DFT results

At the the study of adsorption in HSE06+D4 (starting from r²SCAN's structures) level, the (31-1) surface of Zr4Tl2S [C2/m] shows a H* adsorption energy ΔE_ads (hybrid DFT, HSE06+D4) of -1.30 eV.
At the r2SCAN level, a (110) slab of Cu9Ag [Pmmm, No. 47] shows an E_surf of 1.4 J/m^2.
According to r2SCAN, the (101) surface of HfTaC [Pnma] has an E_vac − EF of 4.0 eV.
At the optB86b-vdW level, HfTaSe [P4/nmm] shows a cell volume per atom of 20 Å³ per atom.
At the learned potential, on a structure that it relaxed and DFT didn't level, a (301) slab of Fe4Ni5 [I4/mmm, No. 139] (slab: large) shows a MLIP adsorption energy of O (MLIP-relaxed structure, no DFT relaxation) of -0.624 eV.
At the HSE06 with spin-orbit coupling level, AlSiSe [R-3m, No. 166] shows a difference between the direct and fundamental band gaps (HSE06+SOC) of 0.51 eV and a HSE06 band gap reduction due to spin-orbit coupling of 0.01 eV.
According to r²SCAN+U+rVV10, Li4Ni3Sn(PO4)4 [Pm] (remark: the magnetic order is undecided) has a net magnetization of 0.1 μB/atom.
At the r²SCAN+rVV10 level, Rb2Sn2(NH3) [P21/c] shows an incompressibility of 15 GPa.